{"compound": "trigonal CuAgNiSn2", "space_group": "P3m1, #156", "method": "DFT (r2SCAN)", "theoretical density [g cm⁻³]": 8.812, "average nearest-neighbor distance ⟨dNN⟩ [angstrom]": 2.645, "a-axis lattice constant [angstrom]": 4.311, "c lattice constant [angstrom]": 5.473, "mean bond length between the Ag site and its 11 nearest neighbours [angstrom]": 2.899}
{"compound": "tetragonal MgZrNi2", "space_group": "P4/mmm, #123", "system": "67% unlike-species pairs, P4/mmm ordering", "method": "DFT (r2SCAN)", "theoretical density [g cm⁻³]": 6.427, "average nearest-neighbor distance ⟨dNN⟩ [angstrom]": 2.694}
{"compound": "tetragonal lead sulfide", "space_group": "I4/mmm, #139", "method": "DFT (PBEsol)", "theoretical density [g cm⁻³]": 7.755, "average nearest-neighbor distance ⟨dNN⟩ [angstrom]": 2.923, "a-axis lattice constant [angstrom]": 4.186, "c lattice constant [angstrom]": 5.846, "mean bond length between the Pb site and its 4 nearest neighbours [angstrom]": 2.942, "measured": "PbS (cubic, Fm-3m): density = 7.61 g/cm³"}
{"compound": "tetragonal AgNaIn2Se4", "space_group": "I-42m, #121", "method": "hybrid DFT (HSE06)", "theoretical density [g cm⁻³]": 4.795, "average nearest-neighbor distance ⟨dNN⟩ [angstrom]": 2.643, "a-axis lattice constant [angstrom]": 5.928, "c lattice constant [angstrom]": 13.33, "mean bond length between the Se site and its 4 nearest neighbours [angstrom]": 2.680}